First-principles data

Q: What does r2SCAN+rVV10 give for the reaction C2H5S* → C2H5* + S* at a full inhibitor layer of ethanethiol (bound by EtSH → C2H5S* + ½ H2; 6.1 per nm²) on bare W(110) (1.48 nm² cell) (remark: other bonds change too)?
A: The Bader charge of the reacting W atom at the transition state is 0.31 e, the Bader charge of the reacting C atom at the transition state is -0.21 e and the Bader charge of the reacting S atom at the transition state is -0.75 e.